Computed values

SiC adsorbed on Ru(10-15) by rev-vdW-DF2 -> nearest-neighbour C_ads–Ru_surf distance 1.98 Å, nearest-neighbour Si_ads–Ru_surf distance 2.44 Å, length of the C–Si bond in the adsorbed state 2.00 Å